Simulation summary

Na2Cu2TeO6 (C2/m) by DFT (r2SCAN) -> calculated direct gap Eg^dir 1.65 eV
Lu3InSe6 (P21/m) by r2SCAN+rVV10 -> mean atomic volume 24.3 Å³/atom
scacchite (manganese(II) chloride), element: Mn by r2SCAN+U+V (U and V by linear response) -> maximum atomic moment m_max within r²SCAN+U+V 4.56 μB
LuAcCl6 (C2) by r2SCAN+rVV10 -> mean atomic volume 32.0 Å³/atom
MnCO3·2H2O (C2/c), double counting: following, kelvin: 600 by PBEsol+DMFT at 600 K, paramagnetic -> DMFT band gap in the paramagnetic phase 4.8 eV, largest persistent on-site moment along one axis in the paramagnetic DMFT solution 4.9 μB, maximum instantaneous local moment along a single axis (DMFT) 4.88 μB
HfMnH7 (R3m) by DFT (r2SCAN) -> net magnetic moment μ 0.00 μB/atom
MnFe2HfO6 (R3) by r2SCAN+U -> energy relative to the most stable decomposition products 68 meV/atom
Rb3Cu2Cl7 (Ccce) by r2SCAN+rVV10 -> mass per unit volume 3.39 g/cm3, energy relative to the most stable decomposition products -3 meV/atom, atomization energy per atom 3.26 eV atom⁻¹
TaNbOs (Cmmm) by DFT (r2SCAN) -> mass per unit volume 15.60 g/cm3, energy relative to the most stable decomposition products -20 meV/atom, atomization energy per atom 7.86 eV atom⁻¹, DOS at EF 0.33 per eV per atom
indium nitride by DFT (r2SCAN) -> net magnetic moment μ 0.00 μB/atom
CoFe2TiO6 (R3) by r2SCAN+U -> maximum local moment m_max 3.95 μB, magnetisation μ0M 0.80 T, energy advantage of parallel spin alignment over the best alternative arrangement -65 meV per magnetic atom
NaGaTe2 (I-42d) by HSEsol -> calculated direct gap Eg^dir 2.34 eV, mass per unit volume 4.38 g/cm3, energy relative to the most stable decomposition products 16 meV/atom